tetragonal cesium cadmium titanium oxide (Cs2CdTiO4) [I-4] by BEEF-vdW → atomic volume 21.8 A^3/atom
hexagonal C2SSiTi4 [P-6m2], P_C defect, 1 in 8 by HSE06 → D(E) averaged from about 0.4 eV below to about 0.4 eV above E_F 0.295 states/eV per atom